{"formula": "a-InGaO (In:Ga = 1:5)", "case": "O atom (bonded to 1 In and 2 Ga; 3.63 Å from the defect) (the lower in coupling of 2 such) at an O vacancy (charge 0; the missing O was bonded to 3 Ga; nearest metals Ga at 1.4 Å, Ga at 1.6 Å, Ga at 2.8 Å, Ga at 3.2 Å and Ga at 3.4 Å)", "xc": "LAK on r2SCAN geometries", "remark": "such values missed their lab check; a learned potential made the glass", "C_Q(¹⁷O) [MHz]": -3.44}
{"formula": "α-AlF3(01-12) at its fivefold site", "case": "ligand transfer F* + NbCl5 → Cl* + NbFCl4, which hands Cl to a top Al atom (originally bonded to 5 F), 1.92 nm² cell", "xc": "HSE06-D3(BJ)//r2SCAN+rVV10", "remark": "not checked against measurements", "E(most strongly bound state found) − E(separated reactants) [eV]": -1.97}
{"formula": "m-HfO₂", "case": "N–Ti defect pair (N_O–Ti_Hf), q = -1, 4-fold coordinated O site, host O–Hf bond lengths 2.14–2.25 Å", "xc": "DFT (r2SCAN)", "remark": "such values missed their lab check", "initial-state O 1s core-level binding energy shift relative to the pristine crystal for an atom 2.2 Å from the defect center [eV]": -0.09, "initial-state O 1s ΔBE referenced to the defect-free host (1 atom, distance to defect center 2.3 Å, algebraic minimum over 2 nonequivalent sites at that distance) [eV]": -0.44, "initial-state O 1s core-level shift (CLS, binding-energy scale) from pristine bulk for one atom in the shell 2.3 Å from the defect center, higher in value of the shell's 2 site classes [eV]": -0.31, "initial-state O 1s core-level binding energy shift relative to the pristine crystal for an atom 2.6 Å from the defect center [eV]": -0.08, "initial-state O 1s core-level binding energy shift relative to the pristine crystal for an atom 2.7 Å from the defect center [eV]": -0.31, "initial-state O 1s core-level binding energy shift relative to the pristine crystal for an atom 3.1 Å from the defect center [eV]": -0.34}
{"formula": "wurtzite ZnO", "sg": "P63mc", "case": "Ag on Zn's site next to S on O's site, charge 0, spin 1/2, about C3v symmetry, nucleus: Ag with 3 O at 2.19 to 2.21 Å and 1 S at 2.32 Å, part of the defect and with the most spin", "xc": "DD-PBE0 on HSE06 geometries", "local spin population from Voronoi analysis [electrons]": 0.350}
{"formula": "a-GaZnO (Ga:Zn = 1:5)", "case": "11 non-hydroxyl O atoms (those within 4 Å of the defect) at interstitial H (charge -1; as a hydroxyl; nearest metals Zn at 2.5 Å, Zn at 2.6 Å, Zn at 2.7 Å, Zn at 2.8 Å and Zn at 2.9 Å)", "xc": "DFT (r2SCAN)", "remark": "not checked against measurements; a learned potential made the glass; metals trap two of the electrons, and in HSE06 such forms are almost never as stable as charge +1; includes a lasting rearrangement of the glass; without the cell's charged background, about 0.2 eV higher per unit of positive charge", "mean O 1s binding energy shift in the initial-state approximation, relative to the same atoms without the defect [eV]": 0.04}
{"formula": "a-InGaO (In:Ga = 1:2)", "case": "Ga atom (bonded to 5 O; 3.94 Å from the defect) at an O vacancy (charge 0; the missing O was bonded to 3 Ga; nearest metals Ga at 1.6 Å, Ga at 2.0 Å, Ga at 2.1 Å, In at 3.3 Å and Ga at 3.4 Å)", "xc": "DFT (r2SCAN)", "remark": "such values missed their lab check; a learned potential made the glass; includes a lasting rearrangement of the glass", "gallium-71 quadrupolar coupling C_Q [MHz]": -23.7, "electric-field-gradient (EFG) asymmetry η": 0.56}
{"formula": "WSe₂ monolayer", "case": "one impact of a neutral 50 eV Ar atom, normal impact on a slab at 0 K, aimed 0.1 Å off center in the widest gap between top atoms, with top Se atoms 1.81 and 1.94 Å off the incident axis, signed depth from the topmost host atom, negative outward", "xc": "r2SCAN molecular dynamics", "remark": "one trajectory, not a mean", "PE gain (t = 23 fs) [eV]": 19.19, "PE gain (t = 28.7 fs) [eV]": 19.92, "PE gain (t = 40.7 fs) [eV]": 21.54, "PE gain (t = 61.7 fs) [eV]": 20.38, "PE gain (t = 80.5 fs) [eV]": 14.69, "PE gain (t = 92.2 fs) [eV]": 17.14}
{"formula": "Si(100)-(2×1), with one F on each dimer atom", "case": "N atom (bonded to 2 C and Ti, and to Si of the surface) of intact adsorbed Ti(NMe2)4, coverage 0.85 per nm²", "xc": "r2SCAN on r2SCAN+rVV10 geometries", "remark": "partly dissociated, with a bond stretched by over 18%; at best metastable, as a reacted form is lower", "ground-state QTAIM charge of N [e]": -1.46, "atoms-in-molecules (AIM) charge on N with the core vacancy present and its charge counted [e]": -1.30, "change in adsorbate Bader electron population from the ground state to the core-hole state (overestimates electron transfer)": 0.22}
{"formula": "monoclinic ZrO₂", "sg": "P2₁/c", "case": "As-for-O substitution (As_O), 1×10²⁰ cm⁻³ defects of net charge +5, arsenic displaced on relaxation to a quasi-interstitial position by the empty threefold oxygen site, scattering by free electrons and holes omitted", "xc": "r2SCAN + T-matrix and Boltzmann transport", "remark": "this method missed its lab check on dopants that give free carriers; the defect's scattering is probably a little low; the host's anharmonic force constants fit less well than usual", "average rate of phonon scattering by defects at 1.5 THz [ns⁻¹]": 24, "average rate of phonon scattering by defects at 2 THz [ns⁻¹]": 180, "average rate of phonon scattering by defects at 3 THz [ns⁻¹]": 190, "average rate of phonon scattering by defects at 4 THz [ns⁻¹]": 230, "average rate of phonon scattering by defects at 6 THz [ns⁻¹]": 290, "average rate of phonon scattering by defects at 8 THz [ns⁻¹]": 290}
{"formula": "polar orthorhombic (Pca21) HfO2 with Ba on 3.12% of the cation sites and Nb on 6.25% of the cation sites", "case": "stress-free, one quasi-random Hf29Nb2BaO64 cell, uniform polarization reversal with the polar and spacer layers swapping roles", "xc": "DFT (PBEsol)", "remark": "the same calculation in r2SCAN+rVV10 missed its lab check; another path to the same state is lower; real films switch at far lower fields", "ideal coercive field from the steepest point of the switching energy profile, forward [MV/cm]": 13.8, "intrinsic coercive field for backward switching, from the steepest slope of the energy path [MV/cm]": 11.2}
{"formula": "the reaction Hf(cyclo[CCHCHCHCH])Cp(NH)Cl* → HfCp(NH)Cl* + cyclo[CCHCHCHCH]* on Hf/N-terminated HfN(100)", "xc": "rev-vdW-DF2", "remark": "DFT didn't follow the whole path", "r(Hf···C) of the scissile bond in the transition structure [Å]": 4.14, "rigid-slab imaginary frequency at the first-order saddle point, given as a positive number [cm-1]": 49, "transition-state net Bader charge of the adsorbate [e]": -1.83, "ZPE difference between transition state and initial state [eV]": -0.05}
{"formula": "cyclo[CH(SiI₃)CHCHCHCH]* ⟶ (Cp)* + SiI₃* on CoSi₂(110) with mixed Co/Si termination", "xc": "RPBE//rev-vdW-DF2", "remark": "not checked against measurements", "ΔE_rxn (species adsorbed separately) [eV]": -0.88}